Calculated properties

ferroelectric CsH<sub>2</sub>PO<sub>4</sub> | GGA-PBE | density ρ 3.05 g/cc | energy relative to competing phases -17 meV per atom | atomization energy per atom 4.49 eV/atom; vs lab value: CsH2PO4 (P21/m): density 3.304 g/cm³ (298 K)
BaPdGe (P213) | r2SCAN meta-GGA | density ρ 6.67 g/cc | energy relative to competing phases -102 meV per atom | atomization energy per atom 4.16 eV/atom | density of states at the Fermi level 0.22 per eV per atom
Ag1 O4 Re1 (Imma, No. 74), no spin | r2SCAN meta-GGA | computed E<sub>gap</sub> 2.4 eV
B2 Ir2 Na1 (Fddd, No. 70) | r2SCAN meta-GGA | mean atomic volume 14 Å^3/atom
Ag1 Ge1 Sr1 (R32, No. 155) | r2SCAN meta-GGA | density ρ 6.02 g/cc | atomization energy per atom 3.34 eV/atom | density of states at the Fermi level 0.30 per eV per atom
CeHfNi8B2 (P6/mmm) | r2SCAN meta-GGA | formation enthalpy -0.4 eV/atom
Ag5SbTe4 (Cmc21) | r2SCAN+rVV10 | total magnetic moment per atom 0.0 μB/atom
Hf1 O4 Rb1 Sc1 (C2/m, No. 12) | HSE06 hybrid DFT | computed E<sub>gap</sub> 6.5 eV
Pt1 S6 Ta2 (C2/m, No. 12) | r2SCAN meta-GGA | formation enthalpy -1.0 eV/atom
Mg1 Ni1 Te1 (F-43m, No. 216) | r2SCAN meta-GGA | total magnetic moment per atom 0.0 μB/atom
Ba1 Nd2 Ni1 O5 (Immm, No. 71) | r2SCAN+rVV10 | density ρ 7.12 g/cc | energy relative to competing phases -13 meV per atom
Co<sub>2</sub>O<sub>2</sub>(SO<sub>4</sub>)·3H<sub>2</sub>O (P-1, No. 2) | r2SCAN+rVV10 | formation enthalpy -1.2 eV/atom
Gd1 H3 O3 (Cmc2<sub>1</sub>, No. 36) | r2SCAN+rVV10 | formation enthalpy -2.1 eV/atom
F1 S1 Tb1 (P4/nmm, No. 129) | GGA-PBE | bulk modulus B<sub>0</sub> 106 GPa
Ge2 O6 Pb1 (P-31m, No. 162) | r2SCAN meta-GGA | density ρ 7.67 g/cc | energy relative to competing phases 5 meV per atom | atomization energy per atom 4.61 eV/atom
Bi1 Rh1 Sb1 (P2<sub>1</sub>/c, No. 14) | r2SCAN meta-GGA | total magnetic moment per atom 0.0 μB/atom